Computed values

Calculations on V2FeO6 (#15) with r²SCANh yield a theoretical energy gap of 1.0 eV. Calculations on ZrGeO4 (I41/a) (wavelength: 193, thickness: 1200, diameter: 40, bias: 3, gap: HSE06, bands: semilocal) with HSE06, with r²SCAN's spin-orbit correction yield a theoretical bandgap of the photodiode absorber of 5.77 eV. With DFT-HSE06, we obtain for CdGa6As4Se4 (F-43m) a theoretical direct band gap of 0.79 eV. Calculations on ScCdCuTl2Te4 (#8) with strained cells' levels (r²SCAN, without spin-orbit coupling) yield a deformation potential constant for holes of 1.1 eV. With r²SCAN+U, we obtain for CuBaO2 (#152) an enthalpy of formation of -1.8 eV per atom. Calculations on BNH (Cmcm) with r²SCAN+rVV10 yield a K0 of 49 GPa. Calculations on LaTe3 (Cmcm) with DFT-r2SCAN yield a ⟨ε2^inter⟩ (λ = 800–2500 nm) of 12.7, an average 700–1350 nm optical absorption per particle volume for a small spherical nanoparticle in water of 2.0 μm² per μm³ and an average 400–700 nm optical absorption per particle volume for a small spherical nanoparticle in water of 26.8 μm² per μm³. With r²SCAN+rVV10, we obtain for Cd3SeS2 (P-3m1) a mean atomic volume of 21 Å³/atom. Calculations on a GaInTi4ZrC3(01-12) slab (#160) with DFT-r2SCAN yield a surface energy per unit area of 1.9 J/m^2. Calculations on NaLaCo4P4 (P4/mmm) with DFT-r2SCAN yield an enthalpy of formation of -0.8 eV per atom. With Boltzmann equation in r²SCAN, we obtain for ordered BeGe0.5Si0.5N2 (#7) a proportion of κL due to wave-like phonon tunnelling at 300 K (Boltzmann equation, r2SCAN) of 0.00 %, a max/min LTC anisotropy at 300 K (DFT-r2SCAN + BTE) of 1.04, a 300 K lattice thermal conductivity (LTC) in the lowest-κ direction from r2SCAN Boltzmann transport calculations of 74.15 W/m-K, a r2SCAN BTE mode-averaged phonon linewidth normalized by frequency at 300 K of 0.20 % and an average κL (r2SCAN, 300 K) of 75.2 W/m-K. With vdW-DF-cx, we obtain for ordered ReSe0.5S1.5 (#2) an enthalpy of formation of -0.6 eV per atom.